{"formula": "V₅C₂N₃", "sg": "I4/mmm", "xc": "r²SCAN", "calculated band gap [eV]": 0.00}
{"formula": "potassium manganese oxide (KMn₃O₄)", "sg": "I4̄", "xc": "HSE06", "calculated band gap [eV]": 2.52}
{"formula": "Hf-Ti-Nb-Ru compound HfTiNb₂Ru₄", "sg": "P4/mmm", "xc": "PBE", "calculated band gap [eV]": 0.00}
{"formula": "Ca-Au-Pb compound CaAuPb", "sg": "Pnma", "xc": "r²SCAN", "calculated band gap [eV]": 0.00}